Simulation summary

Task: estimate the HSE06 result for H_i-Pt_Si in Si (elemental silicon) (charge 0, spin 1/2, about Cs symmetry, nucleus: Si with 4 Si at 2.35 to 2.36 Å, 5.94 Å from the atom with the most spin, mean of 2 alike) (remark: the isotropic part lacks core polarization).
Answer: isotropic ²⁹Si hyperfine coupling a -20.7 MHz and axial ²⁹Si hyperfine coupling b (A∥ = a + 2b) -4.39 MHz